First-principles data

Task: estimate the DFT (PBEsol) result for the (100) surface of CdZnO2 (space group Pmn21) (8.5 Å film).
Answer: E_vac − E_CBM 5.06 eV

Q: What does DFT (PBEsol) give for the MoTaW2 (010) surface (space group Cmm2) (6.8 Å film)?
A: The mean NN distance is 2.703 Å, the slab thickness between the outermost nuclei is 4.639 Å and the minimum nearest-neighbour distance is 2.671 Å.

Task: estimate the PBE+D3(BJ) result for a neutral Te vacancy (next to 3 Sn) in CdSnGe2Te2 (space group R3m) (24-atom cell).
Answer: electronic DOS in a window of about ±0.4 eV centered on the Fermi energy 0.460 states/eV per atom

Task: estimate the GFN1-xTB (tight binding) result for Bi substituting for Ge (site 3 of 3) in Ge3Si (space group C2/m) (16.7% Bi).
Answer: computed gap between the highest occupied and lowest unoccupied levels 0.000 eV

Q: What does DFT (r2SCAN) give for Hf3N4 (space group Fd-3m)?
A: The orientationally averaged effective hole mass (harmonic average) is 0.650 m_e.

Task: estimate the EAM (force field) result for Ti3Mo4 (space group C2/m).
Answer: incompressibility 171 GPa

Task: estimate the PET-OMAD-S (machine-learned potential) result for C5SiTa6 (space group C2/m).
Answer: average volume per atom 11.9 A^3/atom

Task: estimate the DFT (LDA) result for a neutral antimony monovacancy (V_Sb) in AlInNSb (space group P3m1) (36-atom cell, from the pure elements) (remark: doubtful: it includes the strain energy of another functional's geometry).
Answer: defect formation energy 1.39 eV

Q: What does DFT (r2SCAN) give for fluorine at the oxygen position (F_O) (site 3 of 3) in beta-Ga2O3 (space group C2/m) (1 in 18)?
A: The computed max. energy gap near E_F is 2.689 eV and the computed gap between the highest occupied and lowest unoccupied levels is 0.000 eV.
In experiments on undoped Ga2O3 (β, C2/m), the band gap is 4.7 eV.

Q: What does HSE06@PBE give for carbon at the nitrogen position (C_N) in Ge3N4 (space group I-43d) (1 in 16)?
A: The computed max. energy gap near E_F is 2.176 eV, the computed gap between the highest occupied and lowest unoccupied levels is 2.176 eV, the net magnetic moment of the simulation cell (spin only) is 1 μB and the highest spin magnetic moment among all atomic sites is 0.235 μB.

Q: What does DFT (LDA) give for BiGeSbTe4 (space group R3m)?
A: The modulus of rigidity (Hill average) is 27.83 GPa, the polycrystalline Young's modulus (Hill) is 68.62 GPa, the single-crystal elastic constant C11 is 87.24 GPa, the single-crystal elastic constant C12 is 21.87 GPa, the single-crystal elastic constant C13 is 29.08 GPa and the single-crystal elastic constant C33 is 56.35 GPa.

Task: estimate the PET-OMat-S (machine-learned potential) result for InN3ScY (space group C2/m).
Answer: average volume per atom 13.1 A^3/atom